DFT results

Calculations on vacancy-trapped oxygen in Ta in Im-3m (O next to 5 Ta, including the vacancy's formation, O taken from H2O with release of H2) with PBEsol on rescaled r²SCAN geometries (remark: not checked against measurements) yield an energy of solution ΔE_sol (ZPE not included) of 1.00 eV and a ZPE-corrected solution energy (ZPE from r2SCAN) of 0.78 eV.
Calculations on fluorine adatom layer on the CoSi2(110) surface exposing both cobalt and silicon (1.21 nm² cell) with RPBE//rev-vdW-DF2 (remark: not checked against measurements; the surface itself rearranges; lies above a mixture of thinner and denser layers in rev-vdW-DF2; may be far too high, as forms that rebuild the surface were set aside) yield an adlayer formation energy per adsorbate at 14.0/nm², with gas-phase F2 as the reference state of -3.30 eV.
With GGA-PBEsol, we obtain for O_i in a supercell of m-HfO2(010) between TiN(001) electrode slabs (2.1 Å from the electrode's outer plane at interface 1, 9.4×10¹³ per cm²) (remark: one site in one model; the defect moves or rebonds away from this site; includes another atom's leaving its site) a ΔN_Bader of the electrode due to the defect (positive for electrons gained) of -0.80 and a Bader effective charge of the O atom (negative = electrons gained) of -1.27 e.
Calculations on the decomposition of adsorbed cyclo[CH(SiI2)CHCHCHCH] to surface-bound cyclopentadienyl and SiI2 on the silicon-terminated (021) face of C49-TiSi2 (lattice constants a < c < b) with harmonic transition-state theory on optB88-vdW//rev-vdW-DF2 (remark: the same calculation in rev-vdW-DF2 missed its lab check on barriers) yield a log10 k_fwd (s⁻¹) at 200 °C of 4.0, a log10 k_fwd (s⁻¹) at 300 °C of 6.0 and a log10 k_fwd (s⁻¹) at 400 °C of 7.4.
Calculations on Ni substituting for Al at the Σ3 (111)[1-10] symmetric tilt grain boundary in CsCl-type NiAl (one antisite atom per 0.57 nm²) with GGA-PBEsol (remark: not checked against measurements) yield an impurity segregation energy at the most favourable site with respect to a substitutional lattice site in bulk NiAl (negative = exothermic) of -0.06 eV.
Calculations on the reaction Ni(tmeda)Cl2* + Si* → Ni(tmeda)Cl* + SiCl* on Ni/Si-terminated NiSi(111) (tmeda: tetramethylethylenediamine) with harmonic transition-state theory on rev-vdW-DF2 (remark: this method missed its lab check on barriers; the surface itself rearranges; a much lower path may exist; only an estimate, as no saddle converged; further bonds break past the saddle) yield a log10 of the forward reaction rate per site in s⁻¹ at unit coverages and 200 °C of -2.7, a log10 of the forward reaction rate per site in s⁻¹ at unit coverages and 300 °C of 0.0, a log10 of the forward reaction rate per site in s⁻¹ at unit coverages and 400 °C of 1.9 and a common logarithm of the rate constant of the back reaction in s⁻¹ per site, at 300 °C and unit coverages of -14.1.
Calculations on the reaction Mo((CH3)3CN)(N(CH3)2)* → Mo((CH3)3CN)* + N(CH3)2* on Mo(111) with optB88-vdW//rev-vdW-DF2 (remark: the same calculation in rev-vdW-DF2 missed its lab check) yield an energy barrier for the surface reaction from the adsorbed initial state of 0.75 eV.
With r²SCAN + defect scattering theory, we obtain for TiSi in Pnma (remark: not checked against measurements; this defect holds the excess only above a site fraction of about 2e-10 at 400 °C; only the initial slope, as a whole at.% may add far less; it's magnetic in only some functionals) a dilute-limit residual resistivity increase per at.% of excess Ti, off-stoichiometry accommodated by Ti antisites on the Si sublattice of 73.0 micro-ohm cm.
With r²SCAN, we obtain for interstitial Ti in monoclinic HfO2 in P21/c (charge +2) (remark: the ground state's spin is unsure) an average partial charge from Bader analysis of 2 hafnium atoms 3.3 Å away from the defect center of 2.64 e and a net Bader charge of one oxygen atom located 3.4 Å from the centre of the defect of -1.36 e.
Calculations on a C atom (bonded to 3 H and C) of intact adsorbed HexSH on W(110) (clean surface) (coverage 0.88 per nm²) with RPBE ΔSCF on r²SCAN+rVV10 geometries (remark: its lab check passed, but had no case like this; at best metastable, as a reacted form is lower) yield a C 1s binding energy (referenced to the Fermi level, calibrated to one measured line) of 284.52 eV.
With r²SCAN + harmonic transition-state theory, we obtain for O vacancy near the amorphous HfO2/amorphous InGaZnO4 interface (0.0 Å into the amorphous HfO2 from interface 1, total charge +2, reaction: H in the O vacancy + H on a nearby anion → the vacancy + H2) (remark: one path at one site in one model; may include a change elsewhere in the stack; only H's modes are counted; no tunnelling; not checked against measurements) a forward H/D kinetic isotope effect at 125 °C of 2.5 and a forward H/D kinetic isotope effect at 400 °C of 1.9.
Calculations on the reaction H* + H* → H2(g) (recombinative desorption) with one atom from each of two neighbouring top atoms that aren't dimerised (SiH-H and SiH-H) on H-covered Si(001)-2×1, strained by −3.0% in its plane (2.22 nm² cell) with r²SCAN+rVV10 yield a d(H–H) at the TS (bond formed) of 0.87 Å, a transition-state interatomic distance of the Si–H bond broken in the reaction, smaller of two values of 1.79 Å, a R(Si-H) in the transition-state geometry, longer of the two bonds broken of 2.25 Å and a lower bound on ν‡ (imaginary mode, absolute value) of 999 1/cm.
With ωB97M-V//ωB97X-D3(BJ), we obtain for the SiHBr2⁻ + F dissociation channel of electron attachment to an isolated SiHFBr2 molecule (remark: not checked against measurements) a thermochemical threshold at 0 K of 3.88 eV.
With RPBE on rescaled r²SCAN geometries, we obtain for N trapped at a vacancy in V in Im-3m (N next to 5 V, including the vacancy's formation, N taken from NH3 with release of H2) (remark: not checked against measurements; run without spin, though r2SCAN would give the crystal moments; a site further from the vacancy may bind it more) an energy of solution ΔE_sol (ZPE not included) of 0.79 eV and a ZPE-corrected solution energy (ZPE from r2SCAN) of 0.39 eV.
With ωB97M-V//ωB97X-D3(BJ), we obtain for the reaction SiFClBr(g) + e⁻ → SiClBr(g) + F⁻(g) (remark: not checked against measurements) a thermochemical threshold at 0 K of 1.15 eV.
With r²SCAN, we obtain for monoclinic (P21/c) HfO2 with Er on 6.25% of the cation sites and compensating vacancies on 1.56% of the O sites (clamped to the polar phase's (111) plane at -2% biaxial strain, in its own lowest orientation, one quasi-random Hf30Er2O63 cell) (remark: not checked against measurements; the monoclinic phase is strongly distorted) a shortest pseudocubic lattice parameter of 5.065 Å, a length of the middle pseudocubic axis of 5.157 Å and a largest of the three pseudocubic cell lengths of 5.344 Å.
With r²SCAN+rVV10, we obtain for monoclinic Hf0.5Zr0.5O2, space group P21/c, doped with barium (3.12% of cation sites) and containing 1.56% compensating oxygen vacancies (clamped to the polar phase's (001) plane at -3% biaxial strain, in its own lowest orientation, one quasi-random Zr16Hf15BaO63 cell) an average effective coordination number of Ba of 5.9, a mean bond length of barium atoms of 2.539 Å, an average effective coordination number of Hf of 6.5, a mean bond length of hafnium atoms of 2.100 Å, an average effective coordination number of Zr of 6.5 and a mean bond length of zirconium atoms of 2.112 Å.
With ωB97M-V//ωB97X-D3(BJ), we obtain for the gas-phase dissociation AsO2I⁻ → AsOI⁻ + O (remark: not checked against measurements) an energy of dissociation at 0 K of 3.97 eV.
Calculations on Cl on O's site in amorphous In-Ga-Zn oxide (In:Ga:Zn = 2:2:1) (at an O site originally bonded to In at 2.21 Å, In at 2.23 Å, In at 2.29 Å, In at 2.44 Å, Fermi level at the conduction band minimum, against ½Cl2 and ½O2) with HSE06 (relaxed in HSE06) (remark: a learned potential made the glass; not checked against measurements; one site in one model) yield a charged-state formation energy (q = +1) of 1.21 eV and a charged-state formation energy (q = -1) of 2.38 eV.
Calculations on H_i in amorphous InGaZnO4 (charge -1, as a hydroxyl whose O is bonded to Zn at 1.98 Å, In at 2.32 Å, In at 2.37 Å, with the next O 1.62 Å from H) with r²SCAN (remark: a learned potential made the glass; this method's wavenumbers just missed their lab check) yield an O-H stretching frequency in the harmonic approximation of 3160 1/cm, an interatomic distance of the O–H bond of 0.990 Å and a Q_B(H) of 0.61 e.
With HSE, we obtain for a vanadium atom occupying an Y lattice site in bixbyite Y2O3 (on the 24d site with 6 O neighbours at a mean 2.28 Å, with the pure elements as reservoirs) (remark: a hybrid suits this metal reservoir poorly; not checked against measurements) a formation energy (E_F = E_g/2) of 3.29 eV, a q minimizing the formation energy E_f(q) at E_F = E_g/2 above the VBM of 0.00 e, a formation energy at the VBM for charge state +2 of -1.36 eV, a formation energy at the VBM for charge state +1 of 0.64 eV, a formation energy at the VBM for charge state 0 of 3.29 eV and a formation energy at the VBM for charge state -1 of 7.58 eV.
With HSE, we obtain for O on Se's site beside a vacancy of Se across the layer in free-standing monolayer 2H-MoSe2 (remark: not checked against measurements) a neutral defect formation energy referenced to O2 gas and solid Se of 1.47 eV.
Calculations on the gas-phase ion-pair formation e⁻ + ReO2(NH2) → ReO(NH2)⁺ + O⁻ + e⁻ with r²SCAN-D4//ωB97X-D3(BJ) (remark: not checked against measurements) yield a thermochemical threshold at 0 K of 13.77 eV.
With PBEsol ΔSCF on r²SCAN+rVV10 geometries, we obtain for a surface N atom (bonded to 2 Si, and to Hf of the adsorbate; 1.4 Å below the adsorbate-free surface's top heavy atom) beside the adsorbed product of the step N-HfCl(NH2)2* + NH3 → N-Hf(NH2)3* + HCl (earlier: HfCl4 binds at N-H and loses Cl as HCl, then NH3 replaces the grafted group's Cl with NH2, releasing HCl (twice)) on (0001) face of beta-Si3N4 bearing 6.0 NH2 and 6.0 NH species per square nanometre (coverage 0.67 per nm²) (remark: its lab check passed, but had no case like this; the product may have lower forms) an E_B(N 1s) (adsorbate-free surface E_vac = 0, calibrated to one experimental line) of 399.92 eV and a ΔBE(N 1s) vs. the substrate peak of -0.63 eV.
With HSE, we obtain for an O vacancy binding two H atoms in amorphous In-Ga-O (In:Ga = 1:5) (mean over sites) (remark: a learned potential made the glass; not checked against measurements) a lowest E_m for one H jump from metal to metal, charge 0 of 0.99 eV, a lowest single-step barrier from two metal-bound H atoms to one metal-bound H and a hydroxyl in charge state 0 of 1.24 eV and a lowest energy barrier for two metal-bonded hydrogen atoms to combine into H2 in a single hop (charge state 0) of 1.54 eV.
Calculations on Ga substituting for Ru at an ⟨a⟩-type edge dislocation on the prismatic plane in Ru in P6_3/mmc (Burgers vector 1/3⟨11-20⟩, line along [0001], glide plane (1-100), one defect per 8.5 Å of line) with GGA-PBEsol (remark: the same calculation in r2SCAN missed its lab check in other metals) yield an E_b to the dislocation, positive if attractive of 1.13 eV.
With r²SCAN+rVV10, we obtain for a bilayer of α-In2Se3-type In2S3 (fourfold side up) on α-In2Se3-type In2S3 (fourfold side down) in AbBcA BaCcB stacking (sites lettered from the bottom, anions in capitals, in an applied vertical field D/ε0, positive upward, atoms held fixed) (remark: not checked against measurements) a computed E_g at -2 V/nm of 1.307 eV, a computed E_g at -1 V/nm of 1.400 eV, a computed E_g at -0.4 V/nm of 1.434 eV, a computed E_g at 0 V/nm of 1.441 eV, a computed E_g at 0.4 V/nm of 1.431 eV and a computed E_g at 1 V/nm of 1.395 eV.
With r²SCAN ΔSCF on r²SCAN+rVV10 geometries, we obtain for a surface O atom (bonded to Si, and to Hf of the adsorbate; 0.3 Å below the adsorbate-free surface's top heavy atom) beside the adsorbed product of the step O-Hf(NEtMe)3* + H2 → O-HfH(NEtMe)2* + HNEtMe (earlier: Hf(NEtMe)4 binds at O-H and loses NEtMe as HNEtMe) on α-cristobalite SiO2 (101) with silanol number α_OH = 4.9 nm⁻² (single silanols) (coverage 0.61 per nm²) (remark: its lab check passed, but had no case like this; the product may have lower forms) an E_B(O 1s) (adsorbate-free surface E_vac = 0, calibrated to one experimental line) of 536.50 eV, a ΔBE(O 1s) vs. the substrate peak of -1.47 eV, an initial-state term of ΔE_B(O 1s) relative to the substrate line of -0.81 eV and a final-state relaxation term in BE(O 1s) − BE(substrate O 1s) of -0.66 eV.
Calculations on the loss of one H atom from adsorbed CH2CHCH(CH2)O to the Ir(111) surface, leaving CH2CH(O)CHCH* and H* with harmonic transition-state theory on RPBE//rev-vdW-DF2 yield a log10 k_fwd (s⁻¹) at 200 °C of 7.9, a log10 k_fwd (s⁻¹) at 300 °C of 8.8, a log10 k_fwd (s⁻¹) at 400 °C of 9.5 and a common logarithm of the rate constant of the back reaction in s⁻¹ per site, at 300 °C and unit coverages of 8.5.
With r²SCAN, we obtain for C trapped at a vacancy of Ni in Ni2Si in Pnma (the lowest of the inequivalent Ni sites, C next to 3 Ni and 3 Si) (remark: not checked against measurements) an interstitial C–vacancy binding energy without zero-point correction (positive = attractive) of 0.36 eV and a binding energy E_b between the vacancy and the C interstitial (zero-point vibrations included, positive if binding is favourable) of 0.39 eV.
With HSE06 on r²SCAN+rVV10 geometries, we obtain for SrTiO3 in its perovskite form ((111) film at -3% biaxial strain, space group C2/m) (remark: not checked against measurements) a computed energy gap of 3.47 eV.
With DD-PBE0, we obtain for F on O's site in amorphous In-Ga-Zn oxide (In:Ga:Zn = 3:1:2) (at an O site originally bonded to Zn at 1.93 Å, Zn at 1.94 Å, In at 2.05 Å, Fermi level at the conduction band minimum, against ½F2 and ½O2) (remark: a learned potential made the glass; not checked against measurements; one site in one model) a charged-state formation energy (q = +1) of -0.72 eV and a charged-state formation energy (q = -1) of 0.52 eV.